* thallium manganese chloride (space group Pnma): PBEsol net magnetic moment μ 1.00 μB/atom
* ZrTi4 (space group I4/m): MS-B86bl D(E) averaged from about 0.2 eV below to about 0.2 eV above E_F 1.410 states/eV per atom
* AgCu2PSe4 (space group I-42m), (100) surface, 14.3 Å film: SevenNet-l3i5 (machine-learned potential) γ_surf 0.30 J m⁻²
* HfZr2Rh2NiAl3 (space group Amm2), (010) surface plane, 6.1 Å thick film: vdW-DF3-opt1 work function Φ 3.86 eV
* SrZrPt2, (110) thin film, ~10 Å thick, indexed on the ordered crystal's axes, outermost Sr replaced by Ba: PBEsol average nearest-neighbor distance ⟨d_NN⟩ 2.807 Å, vertical distance between the top and bottom atoms 8.366 Å, distance from a substituted site to the nearest host atom in the film 3.381 Å
* KRbAsOF5 (space group Imm2): r2SCAN average electron effective mass 0.83 m0
* Pt2Pd5 (space group C2/m), (001) surface plane, 12.2 Å thick film: HSE12s (remark: doubtful: it includes the strain energy of another functional's geometry) γ_surf 1.54 J m⁻²
* Ga3AlAs4 (space group Pmm2), neutral Al_As center (next to 2 Al and 2 Ga), 32 atoms per supercell: PBEsol (remark: doubtful: the moment doesn't fit the electron count, so bands are partly filled on this k-mesh) total spin moment m_s of the cell 0.889 Bohr magnetons, highest spin moment of any atom 0.085 Bohr magnetons